Computed values

[harmonic transition-state theory on RPBE//rev-vdW-DF2] reaction Co(Me-amd)2* + H* → Co(Me-amd)* + HMe-amd* on Co/Si-terminated CoSi(100), HMe-amd: N,N'-dimethylacetamidine, Me-amd: N,N'-dimethylacetamidinate (remark: the barrier may be too low, as DFT didn't follow the whole path; the barrier may be far too high, as the path may not begin at the reactant's lowest pose): log₁₀(k_1/s⁻¹), forward step, per site with θ = 1 for each adsorbed reactant, T = 200 °C = -0.2, log₁₀(k_1/s⁻¹), forward step, per site with θ = 1 for each adsorbed reactant, T = 300 °C = 2.1, log₁₀(k_1/s⁻¹), forward step, per site with θ = 1 for each adsorbed reactant, T = 400 °C = 3.7, common logarithm of the rate constant of the back reaction in s⁻¹ per site, at 300 °C and unit coverages = 7.0